{"formula": "MnPrGeO5", "sg": "P-1, no. 2", "xc": "HSE06", "remark": "4f levels left out", "computed band gap [eV]": 2.99}